First-principles data

Li3Cu2FeO6 in C2/m; r2SCAN+U; E(VB) − E(VB−1) in the spin channel of the valence-band maximum: 0.06 eV
rhombohedral CuLa2O6Pd in R-3; r²SCAN; calculated band gap Eg of the nonmetallic spin channel: 1.64 eV
tetragonal AgCa2Pt4Sb3 in P-4m2; r²SCAN; Pt–Sb nearest-neighbor distance: 2.53 Å; Pt–Ag nearest-neighbor distance: 2.68 Å; Ca–Pt nearest-neighbor distance: 3.43 Å
Ti4CuZn3 in P4/mmm; r²SCAN; Ti-3d N(EF) per eV per Ti atom: 0.86; Cu-3d N(EF) per eV per Cu atom: 0.14; Zn-3d N(EF) per eV per Zn atom: 0.016
tetragonal AgSr2 in I4/mcm; r²SCAN; density of states at the Fermi energy: 0.81 per eV per atom
monoclinic Ni2Pd3Pt2 in C2/m; r²SCAN; plasma energy ħω_p: 4.46 eV; rms Fermi velocity ⟨v_F²⟩^(1/2): 3.58 ×10⁵ m/s; ρ0 × λ: 11.3 ×10⁻¹⁶ Ω m²; smallest principal plasma frequency: 4.32 eV; maximum Drude plasma frequency: 4.54 eV; product of bulk resistivity and mean free path (ρ0λ) along the optimal axis: 10.2 ×10⁻¹⁶ Ω m²
orthorhombic BiS4SbTl2 in Imma, 121Sb Mössbauer spectrum; r2SCAN+rVV10; chemical isomer shift of antimony with respect to InSb: -8.45 mm/s; Sb quadrupole interaction eQV_zz: -0.62 mm/s; EFG tensor eigenvalue Vzz for Sb: 1.41 ×10²¹ V/m²; antimony electric field gradient (EFG) asymmetry parameter: 0.07
tetragonal Ag3GaLa2Zn4 in P-4m2; r²SCAN; shear modulus μ: 11.4 GPa; E: 32.6 GPa; Poisson's ratio (μ): 0.43; density: 7.48 g/cm3; incompressibility K: 76.5 GPa; universal anisotropy: 2.4
monoclinic CCa2I2N2 in C2/m; r2SCAN+rVV10 shifted to the HSE06 gap; photon energy at which the direct absorption coefficient reaches 1 μm⁻¹: 5.10 eV; calculated absorption onset energy minus bandgap: 0.16 eV; photon energy at which the direct absorption coefficient reaches 10 μm⁻¹: 5.65 eV; direct-transition absorption coefficient α(589 nm): 0.00 per μm; η_max of an ideal 0.5 μm thick solar cell (direct transitions only): 0.0 %
rhombohedral Co15Ti2Y2 in R-3m; r²SCAN; volume: 13.0 Å3/atom
triclinic Co2Li5Ni3O10 in P-1; r2SCAN+U shifted to the HSE06 gap; index of refraction at 589 nm along a principal axis tilted 39° from a: 0.16; refractive index n at 38° from [010] (λ = 589 nm): 3.17; refractive index n for 589 nm light polarised at 41° to the c axis: 3.35
monoclinic RuSiSnY2 in C2/m; r²SCAN; yttrium 4d occupation number per atom: 2.1; occupied Y 4d band center relative to the Fermi level: -2.20 eV; ruthenium 4d occupation number per atom: 7.5; occupied Ru 4d band center relative to the Fermi level: -2.34 eV; tin 5s occupation number per atom: 1.3; occupied Sn 5s band center relative to the Fermi level: -7.78 eV